[r²SCAN] PtSc4Se2S (P2/m): nearest neighbours (Pt–Sc) = 2.62 Å, nearest neighbours (Sc–S) = 2.65 Å, nearest neighbours (Sc–Se) = 2.77 Å
[r²SCAN] La3CoGe2 (Pnma): nearest neighbours (Co–Ge) = 2.53 Å, nearest neighbours (La–Co) = 2.93 Å, nearest neighbours (La–Ge) = 3.07 Å
[r²SCAN] Cs3PmV2O8 (P-3m1): nearest neighbours (V–O) = 1.66 Å, nearest neighbours (Pm–O) = 2.35 Å, nearest neighbours (Cs–O) = 2.91 Å
[r²SCAN] Pd4Cu3Sn (P4/mmm): nearest neighbours (Pd–Cu) = 2.62 Å, nearest neighbours (Pd–Sn) = 2.67 Å
[r2SCAN+rVV10] C3H7NO (P-1): nearest neighbours (C–H) = 1.09 Å, nearest neighbours (C–O) = 1.23 Å, nearest neighbours (C–N) = 1.34 Å
[r²SCAN] Pd9Zn2Bi (P4/mmm): nearest neighbours (Pd–Zn) = 2.71 Å, nearest neighbours (Pd–Pd) = 2.72 Å, nearest neighbours (Pd–Bi) = 2.81 Å
[r²SCAN] ScPt6Cu (P4/mmm): nearest neighbours (Pt–Cu) = 2.74 Å, nearest neighbours (Pt–Pt) = 2.74 Å, nearest neighbours (Sc–Pt) = 2.77 Å
[r²SCAN] NiCuAuZn (Pmmm): nearest neighbours (Cu–Au) = 2.62 Å, nearest neighbours (Ni–Zn) = 2.62 Å
[r2SCAN+rVV10] Bi8S3 (R-3m): nearest neighbours (Bi–S) = 2.81 Å, nearest neighbours (Bi–Bi) = 3.01 Å
[r2SCAN+rVV10] BaCu2HfSe4 (I222): nearest neighbours (Cu–Se) = 2.30 Å, nearest neighbours (Hf–Se) = 2.52 Å, nearest neighbours (Ba–Se) = 3.37 Å
[r²SCAN] Co3Pd (P-6m2): nearest neighbours (Co–Co) = 2.44 Å, nearest neighbours (Pd–Pd) = 2.59 Å
[r2SCAN+U] PbNiAtO6 (P312): nearest neighbours (Ni–O) = 2.05 Å, nearest neighbours (At–O) = 2.08 Å, nearest neighbours (Pb–O) = 2.22 Å
[r²SCAN] Nb2CoPt9 (P4/mmm): nearest neighbours (Nb–Pt) = 2.71 Å, nearest neighbours (Co–Pt) = 2.78 Å, nearest neighbours (Pt–Pt) = 2.78 Å
[r²SCAN] SrAg2S2 (I41/amd): nearest neighbours (Ag–S) = 2.39 Å, nearest neighbours (Sr–S) = 2.98 Å
[r²SCAN] Ca5LaMg6 (Immm): nearest neighbours (Ca–Mg) = 3.43 Å, nearest neighbours (La–Mg) = 3.44 Å
[r²SCAN] SrMgPt (Pnma): nearest neighbours (Mg–Pt) = 2.74 Å, nearest neighbours (Sr–Pt) = 3.18 Å